r2SCAN+rVV10 run on β-Si3N4(0001) with 6.0 F and 6.0 NH per nm², ligand transfer F* + AlCl(CH3)2 → CH3* + AlFCl(CH3), which hands CH3 to a top Si atom (originally bonded to 3 N and 1 F), 1.50 nm² cell finished: length of the new C-Si bond in the product = 1.86 Å
LC-ωPBE-D3(BJ)/SMD//B3LYP-D4 run on cleavage of the Si–Si bond in the Si cluster model SiH(SiH₃)₂-SiH₃ by aqueous F⁻, 4 further explicit waters, etchant at 1 mol/L, associative path (remark: this method missed its lab check) finished: Gibbs energy of the product complex relative to the separated reactants (25 °C) = -4.8 kJ/mol
ωB97M-V//ωB97X-D3(BJ) run on gas-phase dissociation Zn(dmp)2 → Zn(dmp) + dmp, dmp: 3-dimethylaminopropyl (remark: not checked against measurements) finished: bond dissociation energy at 0 K = 3.39 eV
DFT-PBEsol run on uncovered (110) face of tungsten, band of the Ru-C stretch of C bonded to O, Ru and two W (the lower in wavenumber of 2 such; one mode per cell) at the reacting site after the step Ru(dmbd)(CO)3 → Ru(dmbd)(CO)2* + CO* (dmbd = 2,3-dimethylbutadiene), 1.1 nm² cell (remark: such values missed their lab check in r2SCAN+rVV10; the product may have lower forms) finished: harmonic wavenumber = 455 cm-1
rev-vdW-DF2 run on Cu_5 on clean monoclinic WO₃(001), lowest form found, unreacted with the surface (remark: the same calculation in r2SCAN+rVV10 missed its lab check) finished: binding energy per atom against isolated adatoms (positive if bound) = -0.45 eV, energy to detach one atom as an isolated adatom = -0.70 eV, energy per atom relative to the bulk metal = 0.91 eV, binding energy per atom against free atoms (positive if bound) = 2.69 eV, energy to split into adsorbed clusters of 3 and 2 atoms = -0.19 eV
PW6B95-D3(BJ)//ωB97X-D3(BJ) run on gas-phase ligand exchange CrO₂Cl₂ + (CH₃)₂NNH₂ → CrO₂(CH₃N(CH₃)NH)Cl + HCl (remark: the same calculation in ωB97M-V missed its lab check on transition metals' reaction enthalpies) finished: reaction enthalpy at 298 K = -38.8 kJ/mol
LAK with a full core hole on r2SCAN geometries run on melt-quenched amorphous InGaZnO₄ (quench rate 3 K/ps), O atom (of a hydroxyl; neighbours In at 2.14 Å (which has 5 O), In at 2.25 Å (5 O); H at 0.979 Å; 0.98 Å from the defect) at interstitial H (charge +1; as a hydroxyl; nearest metals In at 2.6 Å, In at 2.6 Å, In at 2.6 Å, Zn at 2.7 Å and Zn at 3.0 Å), 1 eV broadening, energy scale calibrated to ZnO's measured peak (remark: not checked against measurements; a learned potential made the glass) finished: peak cross-section of the O K-edge absorption (1st of 3 peaks) = 0.70 Mb, peak cross-section of the O K-edge absorption (2nd of 3 peaks) = 1.08 Mb, peak cross-section of the O K-edge absorption (3rd of 3 peaks) = 1.09 Mb
harmonic transition-state theory on rev-vdW-DF2 run on reaction step from Al(CH₃)₃F* and MoF₅* to Al(CH₃)₂F* and Mo(CH₃)F₅* on the Mo(111) facet (remark: this method missed its lab check on barriers; only an estimate, as no saddle converged; further bonds break past the saddle) finished: log10 of the forward rate constant in s⁻¹ (200 °C, per site at unit coverages) = -3.9, log10 of the forward rate constant in s⁻¹ (300 °C, per site at unit coverages) = -0.8, log10 of the forward rate constant in s⁻¹ (400 °C, per site at unit coverages) = 1.4, log10 of the backward rate constant in s⁻¹ (300 °C, per site at unit coverages) = -6.1
HISS run on rutile GeO₂, Tc-for-Ge substitution, net spin 2 μB at charge +1 and 3 μB at charge 0 (remark: such values missed their lab check) finished: relaxation energy (charge +1, from the geometry of charge 0) = 0.95 eV, Huang Rhys factor (charge +1, from the geometry of charge 0) = 13, effective phonon energy (charge +1, along the +1/0 configuration coordinate) = 67 meV, relaxation energy (charge 0, from the geometry of charge +1) = 1.02 eV, Huang Rhys factor (charge 0, from the geometry of charge +1) = 14, effective phonon energy (charge 0, along the +1/0 configuration coordinate) = 68 meV
LC-ωPBE-D3(BJ)/SMD//B3LYP-D4 run on the aqueous cleavage of the Si-Si bond of Si(OH)F-Si on an edge of a ten-atom cage cut from silicon and capped with H, as on a (100) face (a cluster model of silicon) by water (helped by NH3), 3 further explicit waters, etchant at 1 mol/L, associative path (remark: this method missed its lab check) finished: Gibbs energy of the product complex relative to the separated reactants (25 °C) = -77.1 kJ/mol
r2SCAN+rVV10 run on amorphous Ga₂O₃ network, reaction Ga-O + H2S → Ga-SH + H-O of one molecule with one Ga-O bond, at one 1.88 Å bond picked as typical, with the attacked Ga bonded to 4 O, and the leaving O to 3 Ga at angles of 123° and 136° to the bond, before the molecule comes (remark: a learned potential made the glass) finished: Bader charge of the attacked Ga = 1.94 e, Bader charge of the leaving O = -1.33 e
HSE06 on r2SCAN geometries run on amorphous In-Ga mixed oxide with a molar In-to-Ga ratio of 1:1, O atom (bonded to 3 In and 1 Ga; 3.20 Å from the defect) at an O vacancy holding one H (charge -1; as H on metal; the missing O was bonded to 2 In and 1 Ga; nearest metals Ga at 1.9 Å, In at 2.3 Å, In at 2.5 Å, In at 3.6 Å and Ga at 3.7 Å) (remark: such values missed their lab check; a learned potential made the glass; it may ionize in a larger cell; metals trap two of the electrons, and in HSE06 such forms are almost never as stable as charge +1) finished: quadrupole coupling C_Q of ¹⁷O = 1.48 MHz
r2SCAN ΔSCF on r2SCAN+rVV10 geometries run on TiO₂(101) (anatase, clean surface), Cl atom (bonded to Ti of the surface) of reacted SiH2Cl2 (split into ClH2Si (on O and Ti) and Cl (on Ti)), coverage 0.86 per nm² (remark: not checked against measurements; other products may be lower) finished: core-level Cl 2p3/2 binding-energy shift (relative to Cl bonded to Si in gaseous SiH2Cl2) = -3.16 eV, initial-state part of the Cl 2p3/2 shift (relative to Cl bonded to Si in gaseous SiH2Cl2) = -1.06 eV, final-state (screening) part of the Cl 2p3/2 shift (relative to Cl bonded to Si in gaseous SiH2Cl2) = -2.10 eV
HSE06-D3(BJ)//r2SCAN+rVV10 run on hydroxylated cubic bixbyite In₂O₃(111) with 3.4 bridging OH groups per nm², reaction OH* + H2S → SH* + H2O (surface group's replacement), 1.78 nm² cell (remark: not checked against measurements; the product isn't quite the equation's) finished: reaction energy (from the separated reactants to the separated products) = -0.80 eV, reaction energy (from the separated reactants to the adsorbed products, before desorption) = -1.20 eV, desorption energy of the gaseous product = 0.40 eV
DD-RSH-CAM run on rhombohedral YOF in R-3m, interstitial Cr (remark: a lower state may be missing; less sure for a partly filled d or f shell; the host's gap may be too wide; this method missed its lab check) finished: transition level above valence band (+3/+2) = 3.36 eV, transition level below conduction band (+3/+2) = 5.17 eV, transition level above valence band (+2/+1) = 6.35 eV, transition level below conduction band (+2/+1) = 2.17 eV
HISS run on 4H-SiC, Si vacancy defect adjacent to a B-for-C substitution, on the hexagonal site of Si and the quasi-cubic site of C, net spin 1 μB at charge +2 and 0 μB at charge +1, in a metastable form at charge +1 (remark: it has rearranged away from the named sites; a lower state was found; one charge is never the lowest (negative U); the same atoms are lower as another defect; such values missed their lab check) finished: vertical emission energy if radiative (electron capture at charge +2) = 1.50 eV, vertical photoionization energy (electron release from charge +1) = 2.38 eV, vertical emission energy if radiative (hole capture at charge +1) = 1.31 eV, vertical photoionization energy (hole release from charge +2) = 2.18 eV
DFT (r2SCAN) run on amorphous Ga-Zn oxide (Ga:Zn = 1:1), O atom (bonded to 3 Zn; 3.55 Å from the defect) at interstitial H (charge -1; as a hydroxyl; nearest metals Zn at 2.4 Å, Zn at 2.4 Å, Zn at 2.6 Å, Zn at 2.7 Å and Zn at 3.2 Å) (remark: not checked against measurements; a learned potential made the glass; metals trap two of the electrons; includes a lasting rearrangement of the glass; without the cell's charged background, about 0.2 eV higher per unit of positive charge; with the core hole its sign may differ) finished: initial-state O 1s binding-energy shift (relative to its element's mean in the defect-free film) = -0.72 eV, initial-state O 1s binding-energy shift (relative to the same atom without the defect) = 0.07 eV
DFT (r2SCAN) run on In-Ga-Zn oxide (amorphous, 2:1:2 metal atomic ratio), O atom (neighbours Ga at 1.80 Å (which has 4 O), Ga at 1.89 Å (3 O), Zn at 1.95 Å (5 O); 3.0 Å from the defect) at an O vacancy with one H 3.2 Å away (charge -1; as H on metal; the missing O was bonded to 1 In, 1 Ga and 2 Zn; the metals nearest to the vacant site are Ga at 1.5 Å, In at 1.9 Å, Zn at 2.2 Å, In at 3.0 Å and In at 3.6 Å) (remark: such values missed their lab check; a learned potential made the glass; metals trap two of the electrons, and in HSE06 such forms are almost never as stable as charge +1) finished: quadrupole coupling C_Q of ¹⁷O = 4.92 MHz, field-gradient asymmetry η = 0.43
r2SCAN on HSE06 geometries run on w-AlN, Li-for-Al substitution adjacent to a C-for-N substitution, charge 0, spin 1/2, about Cs symmetry (remark: this charge is never the stable one) finished: net spin on all the Al atoms = 0.14 electrons, net spin on all the C atoms = 0.58 electrons, net spin on all the Li atoms = 0.00 electrons, net spin on all the N atoms = 0.27 electrons
r2SCAN+rVV10 run on Al/P co-substituted Hf₀.₅Zr₀.₅O₂ (monoclinic, P21/c) with cation fractions of 6.25% and 6.25%, respectively, stress-free, one quasi-random Hf14Zr14Al2P2O64 cell (remark: not checked against measurements; a more distorted form of the stress-free monoclinic phase is lower) finished: shortest edge of the pseudocubic cell = 5.121 Å, middle edge of the pseudocubic cell = 5.154 Å, longest edge of the pseudocubic cell = 5.324 Å
HSE06 on r2SCAN+rVV10 geometries run on 1L AlGaTe₃ (α-In₂Se₃ prototype, bottom→top Te-Al-Te-Ga-Te), the polar form is the one with its fourfold metal below, in the reversed form with its fourfold metal above, on the polar form's lattice (remark: not checked against measurements; the polar form is unstable) finished: energy relative to the polar form = -391.90 meV per 5-atom cell, electrostatic potential step (vacuum above minus below) = 1.314 V
r2SCAN molecular dynamics run on HCl/Ge(100) at a coverage of 3.1 HCl per nm² (starting from the clean p(2×2) buckled-dimer surface), recoil ejection of GeCl from the surface, kick along the outward normal to the group GeCl as a whole, which has 3 Ge-Ge bonds to the surface and whose Ge lies 2.03 Å below the highest atom, 1.28 nm² cell at 0 K, one trajectory after a recoil of 6.964 eV finished: force pulling the GeCl back (at 161.39 fs) = 0.74 eV/Å, force pulling the GeCl back (at 200.99 fs) = 0.38 eV/Å, force pulling the GeCl back (at 247.19 fs) = 0.20 eV/Å
rev-vdW-DF2 run on SiHI₃ on a tetragonal MoSi₂(110) surface terminated by both Mo and Si atoms (remark: this method missed its lab check; some starts fell apart, so it may be short-lived) finished: adsorption energy (negative if bound) = -3.08 eV, formation energy (against HI(g), SiH4(g) and H2(g)) = -5.09 eV
r2SCAN on HSE06 geometries run on diamond cubic Si in Fd-3m, In on Si's site next to interstitial Cr, charge +1, spin 2, about Cs symmetry, nucleus: Si with 4 Si at 2.33 to 2.36 Å, 4.89 Å from the atom with the most spin finished: net spin on the atom (in its Voronoi cell) = 0.021 electrons